Computed values

silicon dangling bond back-bonded to three carbon atoms near the interface of SiO2 on the polar basal faces of 4H-SiC (model #3), 0.6 Å into the 4H-SiC from interface 1, the Si face, (0001), of 4H-SiC against SiO2, total charge -1, reaction: Si-H + H in a bond of the channel → bare Si + H2 by r2SCAN meta-GGA (remark: one path at one site in one model; the bonds that change differ from those named; the same calculation in HSE06 missed its lab check) → forward barrier 1.55 eV, reverse barrier 0.91 eV, reaction energy (final less initial state) 0.64 eV
•Si≡Si3 defect near the SiO2/Si(001) interface, 0.7 Å into the Si from interface 2, total charge 0, reaction: Si-H + H2O → Si-OH + H2 by RPBE (remark: one path at one site in one model; not checked against measurements) → forward barrier 1.62 eV, reverse barrier 1.77 eV, reaction energy (final less initial state) -0.15 eV
threefold-coordinated Ge with two Si and one Ge neighbours and an unpaired dangling bond, near SiO2 on relaxed Si0.75Ge0.25(001), 1.4 Å into the Si0.75Ge0.25 from interface 1, total charge 0, reaction: Ge• + H2O → Ge-OH + H by r²SCAN+rVV10 (remark: one path at one site in one model; the released atom ends up bonded, not free; more than one step, with one saddle converged; not checked against measurements) → forward barrier 1.63 eV
silicon dangling bond with two Si neighbors and one O neighbor, near the interface between Si(001) and Al2O3, 0.6 Å into the Si from interface 1, the upper (001) face of Si against Al2O3, total charge 0, reaction: Si-H + NH3 → Si-NH2 + H2 by HSE06 hybrid DFT (remark: one path at one site in one model; the bonds that change differ from those named; not checked against measurements) → forward barrier 1.05 eV
V_O close to the interface of SiO2 with unstrained Si0.25Ge0.75(001), 0.1 Å into the Si0.25Ge0.75 from interface 1, total charge 0, reaction: Si-Si + HF → Si-F + H-Si by r2SCAN meta-GGA (remark: one path at one site in one model; an end point may not be fully relaxed; the path dips below its start; not checked against measurements) → forward barrier 1.73 eV
regular O atom near the interface of Al2O3 on cation-terminated In0.5Ga0.5As(001), 0.6 Å into the amorphous Al2O3 from interface 1, the upper cation-terminated (001) face of In0.5Ga0.5As against Al2O3, total charge +1, reaction: H in a bond of the channel → H on the interface's O by HSE06 hybrid DFT (remark: one path at one site in one model; the bonds that change differ from those named; not checked against measurements) → forward barrier 0.07 eV, reverse barrier 1.04 eV, reaction energy (final less initial state) -0.97 eV
Si• with Ge, O and Si back bonds near the interface of HfO2/SiO2 on Si0.5Ge0.5(001) coherently strained to Si, 0.7 Å into the Si0.5Ge0.5 from interface 1, the upper (001) face of Si0.5Ge0.5 against SiO2, total charge +1, reaction: Si-H + H in a bond of the channel → bare Si + H2 by HSE06 hybrid DFT (remark: one path at one site in one model; this method missed its lab check) → forward barrier 0.82 eV, reverse barrier 0.73 eV, reaction energy (final less initial state) 0.09 eV
N3≡Ga• dangling bond near the SiO2/GaN(1-100) interface, 0.7 Å into the GaN from interface 1, total charge +1, reaction: Ga-H + H on an anion → bare Ga + H2 by r2SCAN meta-GGA (remark: one path at one site in one model; the H2 is bound to the site; not checked against measurements) → forward barrier 0.21 eV
regular Ga-O bond near the interface of Al2O3 on GaN(0001), 0.1 Å into the amorphous Al2O3 from interface 1, the Ga face, (0001), of GaN against Al2O3, total charge 0, reaction: among the atoms of Ga-O + HF, a step that breaks Ga-O, Al-F, O-H and Al-F and forms Ga-F, O-H, O-Al and O-Al by RPBE (remark: one path at one site in one model; a more direct path may be much lower; not checked against measurements) → forward barrier 1.90 eV, reverse barrier 0.48 eV
germanium dangling bond with two Ge neighbors and one O neighbor, near the interface between Ge(001) and HfO2, 0.4 Å into the Ge from interface 2, the lower (001) face of Ge against HfO2, total charge +1, reaction: Ge-H → bare Ge + H in a nearby bond by HSE06 hybrid DFT (remark: one path at one site in one model; a route with other bond changes is lower; more than one step, with one saddle converged; a carrier stays in the bands, so the reacting atoms have another charge; not checked against measurements) → forward barrier 1.71 eV, reverse barrier 0.50 eV
a Ge dangling bond (backed by two O and one Ge) near the interface of GeO2 on Ge(001) (model 2), 1.1 Å into the amorphous GeO2 from interface 1, total charge 0, reaction: Ge-H + H2O → Ge-OH + H2 by r2SCAN meta-GGA (remark: one path at one site in one model; an end point may not be fully relaxed; not checked against measurements) → forward barrier 1.60 eV, reverse barrier 1.27 eV, reaction energy (final less initial state) 0.33 eV
a Ga dangling bond (backed by three N) near the interface of SiO2 on the polar faces of Al0.25Ga0.75N, 0.6 Å into the Al0.25Ga0.75N from interface 1, the metal face, (0001), of Al0.25Ga0.75N against SiO2, total charge 0, reaction: Ga-H + H′2 → Ga-H′ + HH′ by r²SCAN+rVV10 (remark: one path at one site in one model; more than one step, with one saddle converged; not checked against measurements) → forward barrier 0.52 eV, reverse barrier 0.52 eV
regular O atom near the interface of amorphous Al2O3 on SnO(001), 3.8 Å into the amorphous Al2O3 from interface 2, total charge +1, reaction: O-H → H on another O, sought towards the channel's middle by HSE06+D3(BJ) (remark: one path at one site in one model; an end point may not be fully relaxed; not checked against measurements) → forward barrier 0.93 eV
Si0.5Ge0.5(001)/SiO2 interface with Si0.5Ge0.5 pseudomorphically strained to Si, Si dangling bond (backed by two Si and one Ge, a model of the Pb1 centre) near the interface, 1.0 Å into the Si0.5Ge0.5 from interface 1, total charge 0, reaction: Si• + H2O → Si-OH + H by r²SCAN+rVV10 (remark: one path at one site in one model; the released atom ends up bonded, not free; an end point may not be fully relaxed; not checked against measurements) → forward barrier 1.74 eV
vacant O site near the interface of orthorhombic-phase HfO2(100) on amorphous SiO2, 1.9 Å into the amorphous SiO2 from interface 1, total charge 0, reaction: Si-Si + H2O → Si-OH + H-Si by r²SCAN+rVV10 (remark: one path at one site in one model; the bonds that change differ from those named; not checked against measurements) → forward barrier 2.20 eV, reverse barrier 1.69 eV, reaction energy (final less initial state) 0.51 eV
regular Si–N bond near the Si3N4/Al0.25Ga0.75N interface on the polar faces, 1.1 Å into the amorphous Si3N4 from interface 2, the N face, (000-1), of Al0.25Ga0.75N against Si3N4, total charge 0, reaction: Si-N + HF → Si-F + H-N by RPBE (remark: one path at one site in one model; the bonds that change differ from those named; may include a change elsewhere in the stack; not checked against measurements) → forward barrier 3.32 eV, reverse barrier 2.96 eV, reaction energy (final less initial state) 0.37 eV